First-principles data

| formula | case | method | remark | thermochemical onset at 0 K [eV] |
|---|---|---|---|---|
| gas-phase dissociative ionization e⁻ + Ru(NH2)(hfac)(CO)2 → Ru(NH2)(CO)2 + hfac⁺ (rearranged) + 2 e⁻ | hfac: hexafluoroacetylacetonato | ωB97M-V//ωB97X-D3(BJ) | not checked against measurements | 13.58 |